We ran HSE03 on the (010) surface of Ge2STe (Cm) (9.9 Å film) and found that its ionisation energy is 4.93 eV. We ran r2SCAN+rVV10 on W2MoReS8 (Pmm2) and found that its electronic density of states near the Fermi level (within about 0.4 eV) is 0.235 states/eV per atom. When tetragonal LaOBiS2 is calculated with PBE+D3(BJ), the average volume per atom is 22.5 A^3/atom. When WTiGe2Si2 (F222) is calculated with SevenNet-l3i5 (machine-learned potential), the K_0 is 156 GPa. We ran PW91 on the (100) surface of rutile TiO2 (P42/mnm) (9.2 Å film) and found that its electron affinity (EA) is 5.35 eV. Measurements on TiO2 (rutile, P42/mnm) find an electron affinity of 4 eV (single crystal, derived from Au barrier height, assuming effective mass 9 m0, Au Schottky barrier). We ran r²SCAN on neutral Cd_As in CdPd5As (P4/mmm) (supercell of 28 atoms) and found that its electronic density of states near the Fermi level (within about 0.4 eV) is 0.458 states/eV per atom. We ran PBE+D3(BJ) on the (100) face of InAu3 (I4/mmm) (film thickness 8.3 Å) (remark: doubtful) and found that its electronic density of states near the Fermi level (within about 0.2 eV) is 0.329 states/eV per atom. We ran GGA-PBE on ZrHfN2 (P-6m2) and found that its unit cell dimension a is 3.173 angstrom and its unit-cell edge length c is 5.473 angstrom. When the (010) face of orthorhombic distrontium silicide (film thickness 5.2 Å) is calculated with GGA-PBE, the workfunction is 2.19 eV. We ran PET-OMAD-S (machine-learned potential) on AlGaIn2N4 (Pm) and found that its average volume per atom is 13.0 A^3/atom. We ran GGA-PBEsol on neutral V_O (next to 2 Ru and 1 W) in IrRu2WO8 (Cmmm) (supercell of 24 atoms) and found that its electronic density of states near the Fermi level (within about 0.4 eV) is 0.641 states/eV per atom. We ran rSCAN on the (11-20) face of AlGa2P2Sb (P3m1) (film thickness 8.1 Å) and found that its theoretical lowest direct band-gap energy E_dir is 1.505 eV. We ran r2SCAN+D3(BJ) on an atomically thin sheet of anti-litharge copper monoiodide (1-layer-thick film) and found that its electron affinity (EA) is 2.26 eV. When CuI (F-43m) is measured, the electron affinity is 2.1 eV. We ran r²SCAN on RuMoV2 (Fm-3m) and found that its electronic density of states near the Fermi level (within about 0.2 eV) is 0.427 states/eV per atom. We ran MACE-MPA-0 (machine-learned potential) on neutral Ge_Si (site 3 of 7) in GeSi7C4 (P3m1) (36-atom supercell, referenced to the pure elements) (remark: doubtful: it includes the strain energy of another functional's geometry) and found that its formation energy E_f is 1.10 eV. We ran GGA-PBEsol on neutral V_Nb (site 2 of 4) in Nb5TaC6 (P-6) (supercell of 36 atoms) and found that its mean radial displacement of the defect's first coordination shell (positive outward) is 0.418 angstrom and its maximum atomic displacement in the host lattice is 1.017 angstrom.